Simulation summary

YCo2Zn intermetallic [R3m] was studied in PBEsol+SOC, where its net magnetization equals 0.52 μB/atom.
Within SCAN, TaS2H [R3m] (remark: doubtful: it includes the strain energy of another functional's geometry) is found to have a formation energy per atom of -0.96 eV atom⁻¹.